{"formula": "O1-NiO2", "sg": "P-3m1", "xc": "LDA", "theoretical band gap [eV]": 0.70}
{"formula": "SnHg2Cu4GeSe8", "sg": "#38", "case": "applied [010]–[100] shear of +0.75%", "xc": "r²SCAN", "E_strain [meV per atom]": 0.040, "shear stress τ [GPa]": 0.089}
{"formula": "ZrPd5In", "sg": "P4/mmm", "xc": "MACE-MPA-0 (machine-learned potential)", "remark": "without LO-TO splitting", "highest-frequency Γ mode without LO–TO splitting [cm^-1]": 195}
{"formula": "rock-salt InSb", "sg": "Fm-3m", "case": "at 1 GPa", "xc": "GGA-PBEsol", "density of electronic states g(E) within roughly 0.2 eV on either side of the Fermi level [states/eV per atom]": 0.607, "average vF [10⁵ m/s]": 10.23}
{"formula": "Li2MnCl4", "sg": "I-4", "case": "spins parallel", "xc": "r²SCAN", "net magnetization [μB per atom]": 0.71}
{"formula": "AlPd4La", "sg": "#65", "xc": "r²SCAN", "density of electronic states g(E) within roughly 0.2 eV on either side of the Fermi level [states/eV per atom]": 0.301, "isotropic shear modulus μ (Hill approximation) [GPa]": 45.01, "Young's modulus E in the Hill approximation [GPa]": 121.3, "VRH Poisson's ratio": 0.347, "vL (polycrystal) [km s⁻¹]": 4.625, "polycrystalline transverse sound velocity [km s⁻¹]": 2.237}
{"formula": "Al6Ru5Pt", "sg": "#65", "xc": "MS0", "theoretical band gap [eV]": 0.00}
{"formula": "pyrite-type PtP2", "xc": "HSEsol", "theoretical lowest direct bandgap [eV]": 2.090}
{"formula": "SnTe", "sg": "#194", "xc": "HSE06", "remark": "doubtful: it includes the strain energy of another functional's geometry", "energy difference ΔE with respect to the I4/mmm phase [meV per atom]": 2.87}
{"formula": "B6P5As", "sg": "#8", "xc": "GGA-PBEsol", "remark": "doubtful", "electron band mass [m_e]": 0.31}
{"formula": "Bi2Ni2CeLa", "sg": "#115", "xc": "PBEsol+SOC", "net magnetization [μB per atom]": 0.13}
{"formula": "Zr6N6TeS2", "sg": "#162", "xc": "GGA-PBEsol", "formation energy from the elements [eV atom⁻¹]": -1.69}
{"formula": "PtCoAl", "sg": "P-62m", "xc": "GGA-PBEsol", "calculated density [g cm⁻³]": 11.86, "average distance from each atom to its closest neighbor [Å]": 2.398, "lattice parameter a [Å]": 6.028, "unit-cell parameter c [Å]": 3.750, "shortest Pt nearest-neighbor distance [Å]": 2.491}
{"formula": "Ca2SrN2", "sg": "#164", "xc": "HSE06", "theoretical lowest direct bandgap [eV]": 2.941, "hole effective mass (harmonic mean over directions) [m_e]": 1.392}
{"formula": "C12H12N2Te2", "sg": "#2", "xc": "HSE06+D3", "longest C bond length in the first coordination shell [Å]": 1.491}
{"formula": "CoCuLuBaO5", "sg": "#99", "xc": "PBEsol+SOC", "density of electronic states g(E) within roughly 0.2 eV on either side of the Fermi level [states/eV per atom]": 0.695, "largest on-site spin moment [Bohr magnetons]": 2.262, "maximum absolute m_orb over all atomic sites [Bohr magnetons]": 0.183}
{"formula": "Mg2BaP2O8", "sg": "#147", "case": "-2% (0001) biaxial strain", "xc": "GGA-PBEsol", "E_strain [meV per atom]": 4.592, "direction-averaged in-plane stress σip (positive for tension) [GPa]": -2.205}
{"formula": "wurtzite-derived orthorhombic SnZnN2", "sg": "#33", "xc": "WC", "remark": "doubtful: the gap is so narrow that the bands may be inverted", "electron band mass [m_e]": 0.04}
{"formula": "CaHF", "sg": "#129", "xc": "GAM", "cell volume per atom [Å³ per atom]": 13.9}
{"formula": "MoY6O12", "sg": "#148", "xc": "B1WC", "theoretical lowest direct bandgap [eV]": 3.867}
{"formula": "Ni2NbMg", "sg": "#225", "xc": "r²SCAN", "average vF [10⁵ m/s]": 2.966, "isotropic shear modulus μ (Hill approximation) [GPa]": 58.46, "Young's modulus E in the Hill approximation [GPa]": 156.2, "elastic stiffness c11 [GPa]": 213.6, "elastic stiffness c12 [GPa]": 131.2, "VRH Poisson's ratio": 0.336}
{"formula": "Ge2ZnS2Te", "sg": "#164", "xc": "GGA-PBEsol", "density of electronic states g(E) within roughly 0.2 eV on either side of the Fermi level [states/eV per atom]": 0.050}
{"formula": "CdB2C8N8", "sg": "P-3m1", "xc": "PET-MAD-S 1.6+D3(BJ) (machine-learned potential)", "isotropic shear modulus μ (Hill approximation) [GPa]": 8.32, "Young's modulus E in the Hill approximation [GPa]": 21.19, "elastic stiffness c11 [GPa]": 31.30, "elastic stiffness c12 [GPa]": 11.31, "elastic stiffness c13 [GPa]": 7.29, "elastic stiffness c33 [GPa]": 26.54}
{"formula": "γ-Cu3Sn", "sg": "Fm-3m", "case": "at 16 GPa", "xc": "HSE03", "theoretical band gap [eV]": 0.00, "observed": "Cu3Sn (phase not stated) at ambient pressure: band gap 0 eV (a metal, no gap)"}
{"formula": "BaGe3Te4", "sg": "#6", "case": "+0.75% (100) biaxial strain", "xc": "GGA-PBEsol", "electron band mass [m_e]": 0.34}
{"formula": "K2Ge2H4ICl", "sg": "Pm", "xc": "SevenNet-l3i5+D3(BJ) (machine-learned potential)", "remark": "doubtful: it relaxed to a cell whose proportions differ from the given one's by over 8%", "isotropic shear modulus μ (Hill approximation) [GPa]": 4.70, "Young's modulus E in the Hill approximation [GPa]": 12.66, "VRH Poisson's ratio": 0.347, "vL (polycrystal) [km s⁻¹]": 2.660, "polycrystalline transverse sound velocity [km s⁻¹]": 1.287, "θD from elastic constants [K]": 151.8}
{"formula": "Ti4N2O5", "sg": "I4cm", "case": "on the lattice of Zr4N2O5", "xc": "MACE-MPA-0 (machine-learned potential)", "remark": "without LO-TO splitting", "highest-frequency Γ mode without LO–TO splitting [cm^-1]": 679}
{"formula": "Nb2CS2", "sg": "R-3m", "case": "-1.6% uniaxial strain along [11-20]", "xc": "r2SCAN+D3(BJ)", "theoretical band gap [eV]": 0.00, "observed": "unstrained Nb2CS2 (MXene): band gap 0 eV (a metal, no gap)"}
{"formula": "WNiO4", "sg": "#13", "case": "external pressure of 4 GPa", "xc": "HSE06", "theoretical band gap [eV]": 3.26, "observed": "WNiO4 (wolframite, P2/c) at ambient pressure: band gap 2.97 eV"}
{"formula": "PdNi2AuIn2", "sg": "Cmmm", "xc": "GGA-PBEsol", "reflectance (589 nm) [%]": 57.91, "refractive index at 589 nm": 2.120, "extinction coefficient at 589 nm": 3.227, "refractive index at 193 nm": 1.167, "extinction coefficient at 193 nm": 1.733}
{"formula": "AlIn4As3Sb2", "sg": "#44", "xc": "MACE-MPA-0 (machine-learned potential)", "isotropic shear modulus μ (Hill approximation) [GPa]": 20.13, "Young's modulus E in the Hill approximation [GPa]": 53.10, "VRH Poisson's ratio": 0.319, "empirical-model Hv [GPa]": 3.039, "vL (polycrystal) [km s⁻¹]": 3.837, "polycrystalline transverse sound velocity [km s⁻¹]": 1.977}
{"formula": "SnZn2PbTe4", "sg": "#47", "xc": "PET-OMat-S (machine-learned potential)", "remark": "without LO-TO splitting", "highest-frequency Γ mode without LO–TO splitting [cm^-1]": 129}